Crystal, Symmetry, Method, Result
Si7GeC3Sn3, Cm, DFT (PBE), density 4.249 g/cm³; mean distance to the nearest neighbour 2.112 Å; lattice constant a 16.69 Å; lattice constant b 3.716 Å; lattice constant c 8.966 Å; β of the conventional cell 111.6 °
Ag4Al3In, P-6m2, DFT (PBE), density 7.222 g/cm³; mean distance to the nearest neighbour 2.833 Å; lattice constant a 6.111 Å; lattice constant c 4.459 Å; mean distance from Al to its 12 nearest neighbours 2.941 Å; mean distance from In to its 12 nearest neighbours 2.977 Å